Computed values

At the DFT-PBEsol level, HfPd4Zn (space group F-43m) shows a calculated band gap of 0.00 eV. At the DFT-HSE06 level, Cd<sub>7</sub>HgSe<sub>7</sub>Te (space group P3m1, no. 156) shows a calculated band gap of 0.64 eV. According to r²SCAN-L, V3W (space group Immm) has a calculated band gap of 0.00 eV. At the DFT-HSE06 level, Ag<sub>4</sub>Tl<sub>4</sub>S<sub>6</sub>TeSe (space group P1, no. 1) (+1.2% uniaxial strain parallel to [001]) shows a calculated band gap of 0.26 eV. According to DFT-HSE06, Cu<sub>2</sub>HPSe<sub>4</sub> (space group P1, no. 1) has a calculated band gap of 1.64 eV. According to DFT-r2SCAN, NiRhCu<sub>3</sub> (space group Imm2, no. 44) (keeping the CoNiCu<sub>3</sub> lattice) has a calculated band gap of 0.00 eV. At the r²SCANh+SOC level, antiperovskite Ba3SnO (space group Pm-3m) (+3% biaxial strain in the (001) plane, other dimensions held) shows a calculated band gap of 0.35 eV. At the HLE17 level, Y<sub>2</sub>Ag<sub>4</sub>In<sub>3</sub> (space group P-3m1, no. 164) shows a calculated band gap of 0.00 eV. According to r²SCAN+D3(BJ), C<sub>26</sub>H<sub>10</sub>F<sub>4</sub>S<sub>4</sub> (space group P2<sub>1</sub>/c, no. 14) (0.5 GPa) has a calculated band gap of 2.07 eV. At the rVV10 level, C<sub>19</sub>H<sub>14</sub>F<sub>6</sub>N<sub>2</sub> (space group P-1, no. 2) (0.5 GPa) shows a calculated band gap of 1.61 eV. According to DFT-r2SCAN, σ-Ta<sub>2</sub>Al (space group P4<sub>2</sub>/mnm, no. 136) (biaxially strained by +1.2% in the (110) plane) has a calculated band gap of 0.00 eV. In experiments on unstrained Ta2Al (P42/mnm), the band gap is 0 eV (metallic, no gap). At the r²SCAN+D3(BJ) level, Nb<sub>2</sub>Pt<sub>3</sub>S<sub>6</sub>Se<sub>4</sub> (space group P3m1, no. 156) shows a calculated band gap of 0.00 eV. According to vdW-DF3-opt2, AlB2-type MgB<sub>2</sub> (space group P6/mmm, no. 191) has a calculated band gap of 0.00 eV. Experiment gives it a band gap of 0 eV (a metal, no gap). At the r²SCAN+D3(BJ)-ATM level, HfPdCu (space group I4mm, no. 107) (-1.5% biaxial strain in (110), no Poisson relaxation) shows a calculated band gap of 0.00 eV. According to DFT-PBEsol, Ag<sub>3</sub>CuSn<sub>2</sub> (space group Amm2, no. 38) has a calculated band gap of 0.00 eV. According to HSEsol, a free-standing 2D crystal of BiSbTe<sub>3</sub> (+4% uniaxial strain along the shortest lattice vector, other dimensions fixed) has a calculated band gap of 0.87 eV. According to MN12-SX, Be<sub>3</sub>Hg<sub>3</sub>SeTe<sub>5</sub> (space group P3m1, no. 156) (+1% uniaxial strain parallel to [0001]) has a calculated band gap of 0.31 eV. According to CAM-B3LYP, Zn4SSe3 (space group Pmn21) has a calculated band gap of 5.22 eV. At the DFT-r2SCAN level, La<sub>2</sub>YScO<sub>6</sub> (space group P2<sub>1</sub>/c, no. 14) (biaxially strained by -0.8% in the (001) plane) shows a calculated band gap of 4.78 eV. According to HSEsol+SOC, CaLaIrZn (space group Amm2, no. 38) (-0.75% uniaxial strain parallel to [001]) has a calculated band gap of 0.00 eV. At the DFT-HSE06 level, Nb<sub>3</sub>Ru<sub>2</sub>Mo<sub>4</sub> (space group P-3m1, no. 164) shows a calculated band gap of 0.00 eV. At the PBEsol0 level, In<sub>3</sub>GaP<sub>2</sub>As<sub>2</sub> (space group Amm2, no. 38) shows a calculated band gap of 1.41 eV. At the optB88-vdW level, TiW<sub>2</sub>Al<sub>5</sub> (space group P4/mmm, no. 123) (+0.5% uniaxial strain parallel to [110]) shows a calculated band gap of 0.00 eV. According to DFT-PBEsol, Y<sub>2</sub>Au<sub>2</sub>ZnHg<sub>2</sub> (space group P-1, no. 2) has a calculated band gap of 0.00 eV.